{"formula": "Pca2_1 Hf0.5Zr0.5O2 (001) slab in vacuum (4 cation layers)", "case": "polar c axis, alternating Hf and Zr planes, relaxed in-plane lattice parameters, as-cut areas used, clean surfaces labeled by the as-cut polarization", "xc": "r2SCAN+rVV10", "remark": "not checked against measurements; the film left that phase as it relaxed, and what it became depends on the search", "lower principal in-plane strain from the bulk's lattice (positive if tensile) [%]": -8.29, "higher principal in-plane strain from the bulk's lattice (positive if tensile) [%]": 7.05, "energy gained by relaxing the in-plane lattice [meV per cation]": 235.8}
{"formula": "Pca2_1 ZrO2 (001) slab in vacuum (8 cation layers)", "case": "polar axis ∥ c, bare, relaxed in-plane cell, as-cut areas, +/− faces defined by as-cut P", "xc": "r2SCAN+rVV10", "remark": "not checked against measurements; the film left that phase as it relaxed, and what it became depends on the search", "lower principal in-plane strain from the bulk's lattice (positive if tensile) [%]": -3.83, "higher principal in-plane strain from the bulk's lattice (positive if tensile) [%]": 2.34, "energy gained by relaxing the in-plane lattice [meV per cation]": 65.4}
{"formula": "free-standing θ-Al2O3(001) slab (C2/m) with 6 cation layers", "case": "indexed using lattice constants 11.8 × 2.9 × 5.6 Å, uncoated, variable-cell relaxation in plane, as-cut area basis", "xc": "r2SCAN+rVV10", "remark": "not checked against measurements; the film left that phase as it relaxed, and what it became depends on the search", "lower principal in-plane strain from the bulk's lattice (positive if tensile) [%]": -9.87, "higher principal in-plane strain from the bulk's lattice (positive if tensile) [%]": -0.78, "energy gained by relaxing the in-plane lattice [meV per cation]": 103.9}